According to r2SCAN, tetragonal SrNiZn$_2$Ga intermetallic (space group P4/mmm) has a reflectance at 450 nm of 60 %, a reflectance at 550 nm of 54 %, a reflectance at 633 nm of 48 % and a reflectance at 650 nm of 47 %.